Q: What does r²SCAN+U give for Ni2Sr3O6 (C2/m, No. 12) (remark: the magnetic order is undecided)?
A: The net magnetic moment is 0.18 μB/atom.

Q: What does derived from diffusion Monte Carlo on cohesion (with LDA's fixed nodes, against r²SCAN+rVV10) give for AsSeI (C2/m, No. 12)?
A: The lowering of the cohesive energy by diffusion Monte Carlo is 0.26 eV per atom.

Q: What does r²SCAN+rVV10 give for TaHfTe4 (C2/m, No. 12)?
A: The density is 8.34 g/cm³, the energy above competing phases is 21 meV/atom, the cohesive energy is 4.86 eV/atom and the states at Fermi level is 0.29 per eV per atom.

Task: estimate the HSE06 result for GaZnCsF6 (Imma, No. 74).
Answer: formation energy -2.79 eV/atom

Task: estimate the r²SCAN+U result for CoO2 (Fd-3m).
Answer: density 4.91 g/cm³

Task: estimate the r2SCAN result for BiSrNa3O5 (P-1, No. 2).
Answer: volume 14.2 Å³/atom

Q: What does r2SCAN give for NaGeReO6 (P312)?
A: The density is 5.62 g/cm³, the energy above competing phases is 194 meV/atom and the cohesive energy is 5.02 eV/atom.

Q: What does r²SCAN+rVV10 give for Eu3Be3Si2As (P-6m2)?
A: The density is 5.86 g/cm³, the cohesive energy is 4.14 eV/atom and the states at Fermi level is 0.60 per eV per atom.

Task: estimate the HSE06+D3 result for SO3I2Cl (P-1, No. 2).
Answer: formation energy -0.64 eV/atom

Task: estimate the r2SCAN result for Lu2O2S (P-3m1, No. 164).
Answer: density 8.95 g/cm³, energy above competing phases -96 meV/atom and cohesive energy 6.92 eV/atom
In the lab, it shows a density of 9.02 g/cm³ (hexagonal).

Task: estimate the r2SCAN result for BiAgS2 (R-3m, No. 166).
Answer: density 7.11 g/cm³, energy above competing phases 8 meV/atom and cohesive energy 3.08 eV/atom
Measurements on BiAgS2 (matildite, P-3m1) find a density of 6.9 g/cm³ (specific gravity of mineral).

Q: What does r2SCAN give for AgInTe2 (I-42d)?
A: The centre of the filled Ag d states is -3.78 eV.